| Crystal | Symmetry | Case | Theory | Remark | Result |
|---|---|---|---|---|---|
| Ga-Zn-O in the amorphous phase (Ga:Zn at. ratio 2:1) | - | O atom (neighbours Ga at 1.88 Å (which has 4 O), Zn at 2.01 Å (4 O), Zn at 2.03 Å (4 O), Zn at 2.03 Å (4 O)), melt-quench model no. 4, without defects, 1 eV smearing, energy calibration from the experimental ZnO peak position | r2SCAN with a full core hole | such values missed their lab check; a learned potential made the glass | O K-edge onset energy (σ = 0.25 Mb) 532.98 eV; O K-edge XAS intensity-weighted average energy (IWAE, 528–548 eV) 538.37 eV; 1st peak energy in O K-XANES (of 3 peaks) 534.9 eV; O K-edge absorption peak energy (2nd of 3 peaks) 538.5 eV; hν at O K-edge XAS peak 3 of 3 544.2 eV |
| monoclinic ZrO2 | P21/c | La on Zr's site next to Nb on Zr's site, charge +1, spin 1/2, about C1 symmetry, nucleus: Zr with 7 O at 2.03 to 2.26 Å, 2.26 Å from the atom with the most spin | DD-PBE0 on HSE06 geometries | a lower, rearranged state exists; the isotropic part lacks core polarization | ⁹¹Zr dipolar hyperfine term T (A∥ = a_iso + 2T) 0.19 MHz |
| Al-doped polar orthorhombic Hf0.25Zr0.75O2 (Pca2₁) with Al on 6.25% of cation sites and charge-compensating vacancies on 1.56% of O sites | - | zero pressure, one Zr23Hf7Al2O63 SQS | r2SCAN+rVV10 | not checked against measurements | theoretical bandgap energy (counting any defect levels) 4.05 eV |
| aluminum nitride | P6_3mc | periodically ordered alloy containing 1 Sb_N per 8 N lattice sites, wurtzite, charge-neutral Al8N7Sb supercell, space group P3m1, (10-10)[-12-10] shear, other stress components relaxed | r2SCAN meta-GGA | - | true shear stress at a shear strain of 1.4% 1.27 GPa; true shear stress at a shear strain of 3.5% 3.17 GPa; true shear stress at a shear strain of 7% 6.08 GPa; true shear stress at a shear strain of 10.5% 8.44 GPa; true shear stress at a shear strain of 14% 9.69 GPa; true shear stress at a shear strain of 17.5% 9.71 GPa |
| HfO2(-111) (monoclinic, hydroxylated, terminal OH 2.3/nm², bridging OH 2.3/nm²) | - | band of the bend of CH bonded to two C and Hf (mixed with the C-C stretch of CH bonded to two C and Hf; the 4th highest in wavenumber of 6 such; 4 modes per cell) at the reacting site after the step O-H* + HfCp2Cl2 → O-Hf(C5H5)2Cl* + HCl, supercell cross-section 1.3 nm² | r2SCAN+rVV10 | the product may have lower forms | assigned motion's contribution to the vibrational band 61 % |
| alpha-Al2O3 | R-3c | interstitial Ir, charge 0, spin 1/2, about C1 symmetry, nucleus: O with 4 Al at 1.91 to 2.04 Å and 1 Ir at 2.36 Å, 2.36 Å from the atom with the most spin | r2SCAN on HSE06 geometries | this charge is never the stable one | ¹⁷O nuclear quadrupole coupling e²Qq/h 2.06 MHz; Voronoi atomic spin population ρ 0.071 electrons |
| β-silicon nitride | P6_3/m | Si_N–Mg_Si center, N site with Si coordination number 3 and average bond distance 1.74 Å, supercell moment 0 μB for charge +3, 1 μB for charge +2 | HSE06 hybrid DFT | it has rearranged away from the named sites; one vibration describes it poorly; such values missed their lab check | S (q = +3, from the q = +2 geometry) 38; energy of the effective phonon mode at charge +3, 1D configuration coordinate for the +3/+2 transition 22 meV; S (q = +2, from the q = +3 geometry) 37; energy of the effective phonon mode at charge +2, 1D configuration coordinate for the +3/+2 transition 24 meV; emission FWHM at 0 K for electron capture in charge state +3 0.44 eV; PL band width W(0 K) for hole capture by the +2 state 0.45 eV |
| MoO2Cl2(ads) → MoO2Cl(ads) + Cl(ads) on Mo(321) at a NH precoverage of 12.6 nm⁻² | - | cell cross-section 1.11 nm^2 | optB88-vdW//rev-vdW-DF2 | the same calculation in rev-vdW-DF2 missed its lab check on clean surfaces' barriers; a bond is so stretched that an adsorbate may be little more than its pieces; it may split as it lands; the saddle has no imaginary mode on a rigid slab | forward activation barrier from the adsorbed reactant 0.01 eV |
| bare bixbyite In2O3(111) | - | etch step Cl2(g) → Cl (on 1 In and 1 O) + Cl (on 2 In), with the surface's In-O parted (Cl2 breaking its Cl-Cl bond), 1.78 nm² cell | transition-state theory on HSE06-D3(BJ)//r2SCAN+rVV10 | not checked against measurements; a barrierless path may exist; a lower path may exist | log10 of the forward rate per vacant site (s⁻¹) from the gas at a reactant partial pressure of 1 Torr and 250 °C 4.2; log10 of the forward rate per vacant site (s⁻¹) from the gas at a reactant partial pressure of 1 Torr and 600 °C 3.4; log10 of the forward rate constant (s⁻¹) at 25 °C, starting from the adsorbed reactant 7.5; log10 of the forward rate constant (s⁻¹) at 250 °C, starting from the adsorbed reactant 9.4; log10 of the forward rate constant (s⁻¹) at 600 °C, starting from the adsorbed reactant 10.4 |
| HCOOH(ads) → COOH(ads) + H(ads) on Ru(0001) at a CO precoverage of 5.9 nm⁻² | - | cell cross-section 1.02 nm^2 | r2SCAN+rVV10//rev-vdW-DF2 | not checked against measurements | reaction energy at infinite separation of the adsorbed species -0.67 eV |
| oxygen vacancy (V_O) close to the interface of gallium-terminated GaAs(001) with Al2O3 | - | 1.3 Å into the amorphous Al2O3 from interface 2, the lower cation-terminated (001) face of GaAs against Al2O3, at a site bonded to 2 Al + 1 Ga | TASK | one site in one model; shallow levels aren't counted; a lower structure may be missing | stable charge state at the VBM of GaAs 2 e; equilibrium charge state with E_F at the conduction band edge of GaAs 0.00 e |
| α-cristobalite SiO2(101) with 4.9 single silanols per nm² | - | reaction O-Al(NMe2)2* + H2O → O-Al(NMe2)(OH)* + HNMe2 (co-reactant's ligand exchange; following O-H* + Al(NMe2)3 → O-Al(NMe2)2* + HNMe2; the grafted Al is bonded to one O and one OH of the surface), 1.63 nm² cell | HSE06-D3(BJ)//r2SCAN+rVV10 | r2SCAN+rVV10 missed its lab check on barriers; a barrierless path may exist | E(TS) − E(adsorbed reactants) 0.02 eV; E(TS) − E(separated reactants) -0.78 eV; reverse activation energy relative to the adsorbed products 1.01 eV |
| hydroxylated anatase TiO2(001) surface with a terminal OH density of 4.7 nm⁻² | - | reaction O-H* + O-Ti(OMe)3* → (O)2Ti(OMe)2* + MeOH (later ligand exchange; following O-H* + Ti(OMe)4 → O-Ti(OMe)3* + MeOH; the grafted Ti is bonded to one O and one OH of the surface), periodic surface cell, 1.28 nm² | r2SCAN+rVV10 | - | d(H–O) at the TS (bond formed) 1.20 Å; d(Ti–O) at the TS (bond formed) 2.29 Å; TS bond length of the O–H bond that is cleaved 1.18 Å; TS bond length of the Ti–O bond that is cleaved 2.00 Å; lower bound on the size of the imaginary frequency along the reaction coordinate at the TS 340 1/cm |
| cuprite (cuprous oxide) | - | H_i–Zn_Cu center, charge 0, C1 but nearly Cs symmetry, local vibrational mode: the highest of 3, mainly a stretch of Zn-H | RPBE at r2SCAN's lattice | the structure may be metastable in r2SCAN | harmonic frequency ω 1548 1/cm |
| near-interface N_O plus H in an a-Al2O3/a-InGa3Zn2O8 stack | - | 6.3 Å from interface 1 on the amorphous InGa3Zn2O8 side | HSE06 hybrid DFT | one site in one model; not checked against measurements | E_bind (> 0 if bound) relative to interstitial H 5.5 Å into amorphous InGa3Zn2O8, E_F at CBM (a-InGa3Zn2O8) 0.72 eV |
| Mo2N(001) (β phase, bare surface) | - | etch step *NH + HF(g) → F (on 1 Mo) + *NH-H (HF splitting its H-F bond; once the site has reacted with 1 HF), 1.44 nm^2 surface supercell | r2SCAN+rVV10 | not checked against measurements; a higher saddle may lie on the way; r2SCAN+rVV10's magnetism here may be an artefact; the saddle covers only a later part of the step; the saddle covers only part of the step; the surface is metastable, as it has a lower form | reverse activation energy 1.43 eV |